Within DFT-PBEsol, V_Si-mediated P_Si diffusion in 3C-SiC (No. 216) (path: the lowest for long-range travel, charge 0) (remark: not checked against measurements) is found to have an Em of 5.15 eV.

the Si adatom on Ni/Si-terminated δ-Ni2Si(001) (ideal cut, lowest-energy termination) was studied in DFT-PBEsol (remark: the same calculation in r2SCAN missed its lab check on pure metals' adatoms; its lowest form is Si on Ni's site plus Ni adatom; this ideal face wouldn't be stable in equilibrium), where its migration barrier along [010] equals 0.63 eV, its ΔEf + ΔEm for diffusive transport along [010], stoichiometric crystal at 300 °C equals 1.44 eV, its diffusion barrier along [010] measured from the lowest-energy metastable state on the pathway equals 0.63 eV, its transition-state energy relative to the unreconstructed defect for migration along [010] equals 0.58 eV, its energy barrier to migration at right angles to [010] equals 0.82 eV and its activation energy for diffusion perpendicular to [010] (formation + migration), stoichiometric crystal at 300 °C equals 1.63 eV.

diffusion of the pair of substitutional As and a vacancy on Si sites along the (114)[1-10] symmetric tilt grain boundary in C11b MoSi2 was studied in RPBE (remark: not checked against measurements), where its migration barrier along [1-10] equals 2.17 eV, its migration barrier along [22-1] equals 3.08 eV, its minimum migration barrier over directions, relative to the bulk value equals 1.34 eV and its migration barrier in the easiest direction minus the bulk's, plus the segregation energy equals -0.95 eV.

Bi migration by the vacancy mechanism in TiN (Fm-3m) (on Ti's site, paired with a vacancy of Ti) was studied in PBEsol on r²SCAN geometries (remark: not checked against measurements; activation energies built on it missed their lab check), where its activation energy for migration in three dimensions equals 3.72 eV and its highest saddle-point energy for solute jumps, relative to the most stable solute–vacancy pair equals 2.30 eV.